Q: What does LAK on r²SCAN geometries give for an O atom (bonded to 2 In, 1 Ga and 1 Zn; 3.24 Å from the defect) at an O vacancy holding one H (charge -1; as H on metal; the missing O was bonded to 3 In and 1 Ga; nearest metals Ga at 2.0 Å, In at 2.3 Å, In at 2.3 Å, In at 2.8 Å and Zn at 3.5 Å) in amorphous In-Ga-Zn oxide (In:Ga:Zn = 3:2:1) (remark: such values missed their lab check; a learned potential made the glass; it may ionize in a larger cell; metals trap two of the electrons, and in HSE06 such forms are almost never as stable as charge +1; includes a lasting rearrangement of the glass)?
A: The quadrupole coupling C_Q of ¹⁷O is -3.62 MHz.

Task: estimate the DD-RSH-CAM result for S on O's site in Dy2O3 in Ia-3 (remark: a further charge may be stable).
Answer: highest stable charge 6 e

Q: What does RPBE on rescaled PBEsol geometries give for a (465)-oriented surface of Cu in Fm3̄m (non-reconstructed, misoriented from the (111) plane) (remark: not checked against measurements)?
A: The surface energy is 1.21 J/m².
As measured, Cu (fcc, Fm-3m) has a mean surface energy of 1.7 J/m².

Q: What does r²SCAN-D4//ωB97X-D3(BJ) give for gaseous Te(SiMe3)2 (name: bis(trimethylsilyl)tellurium) (remark: not checked against measurements; the ion is at best metastable)?
A: The adiabatic electron affinity is -0.19 eV and the anion vertical detachment energy is 1.42 eV.

Task: estimate the ωB97M-V/SMD//B3LYP-D4 result for the aqueous cleavage of the In-P bond of In(OH)2(H2O)-PH2 (a cluster model of InP) by water (1 further explicit water, in pure water, hydrolysis) (remark: this method missed its lab check; the change with temperature is unreliable; the metal has fewer neighbors than in many solids, so may react far more easily than its film; the metal may hold too few waters; ωB97M-V's barriers on metals are below measured ones).
Answer: Gibbs energy barrier at 80 °C (largest rise from the reactants or any minimum reached first) 107.5 kJ/mol, log10 of the Eyring rate per bond in s⁻¹ (80 °C, in pure water) -3.0, Gibbs energy barrier at 160 °C (largest rise from the reactants or any minimum reached first) 119.9 kJ/mol and log10 of the Eyring rate per bond in s⁻¹ (160 °C, in pure water) -1.5

Q: What does harmonic transition-state theory on r²SCAN+rVV10//rev-vdW-DF2 give for the reaction Rh(cod)(Cp)* + H* → Rh(cod)* + CpH* on Rh(111) precovered with 5.1 H per nm² (1.57 nm² cell, cod: 1,5-cyclooctadiene) (remark: the same calculation in rev-vdW-DF2 missed its lab check on clean surfaces' barriers; the path may rise further; a lower path may have been missed; only an estimate, as no saddle converged; the slab's lower magnetic state isn't used; may be too fast, as any rise to the separated fragments isn't counted)?
A: The log10 of the forward rate constant in s⁻¹ (200 °C, per site at unit coverages) is 4.0, the log10 of the forward rate constant in s⁻¹ (300 °C, per site at unit coverages) is 5.6 and the log10 of the forward rate constant in s⁻¹ (400 °C, per site at unit coverages) is 6.7.

Task: estimate the RPBE//rev-vdW-DF2 result for the elementary step Al(C₂H₅)₃* + * → Al(C₂H₅)₂* + C₂H₅* on Al-terminated Al₃Ta(110) (remark: this method puts whole depositions too far uphill).
Answer: reaction energy (each species adsorbed separately) -0.22 eV

Q: What does transition-state theory on rev-vdW-DF2//r²SCAN+rVV10 give for the reaction O-H* + HfCp2Me2 → O-Hf(C5H5)2Me* + CH4 (HfCp2Me2 = bis(cyclopentadienyl)dimethylhafnium) on amorphous MoO₃ slab with a surface OH density of 4.1 per nm², modeling the native oxide on molybdenum (1.46 nm² periodic slab, gas held at 10 Pa) (remark: this method missed its lab check on sticking probabilities; an upper limit; from a constrained structure, not a true saddle; one patch of a glass that a learned potential made; with estimated vibrations)?
A: The log10 of the rate constant of the reaction from the adsorbed state in s⁻¹ (250 °C) is 5.5.